Formula	System	Functional	Remark	Result
rutile (TiO₂)	Ru_Ti defect, charge 0, spin 1, about D2h symmetry	DFT-HSE06	-	summed spin population Σρ(O) 0.45 electrons; summed spin population Σρ(Ru) 1.51 electrons; summed spin population Σρ(Ti) 0.03 electrons
monoclinic ZrO₂	S_O defect, charge +3, spin 1/2, on the O site with 3 Zr at a mean 2.09 Å, about C1 symmetry	DD-PBE0 on HSE06 geometries	this charge is never the stable one	summed spin population Σρ(O) 0.43 electrons; summed spin population Σρ(S) 0.53 electrons; summed spin population Σρ(Zr) 0.04 electrons